| Compound | Case | Theory | Remark | Zero-point energy contribution to the sublimation enthalpy [kJ/mol] |
|---|---|---|---|---|
| solid C2H9B3Cl2N4 (SMILES CN(C)B1NB(Cl)NB(Cl)N1) | crystalline molecular solid, P-1 symmetry, primitive-cell Z = 4 | rev-vdW-DF2 | this method missed its lab check on differences between like compounds | -3.0 |